Simulation summary

According to DFT-HSE06, ScInSiGeO7 in P1 (remark: doubtful: it includes the strain energy of another functional's geometry) has an energy of mixing from ScInGe2O7 and ScInSi2O7 in the C2 structure of 5.803 meV/atom.